Computed values

CSe2 in P42/mnm, #136, under 4 GPa | HSE06+D3 (remark: doubtful) | direction-averaged hole mass m_h (harmonic mean): 0.489 m_e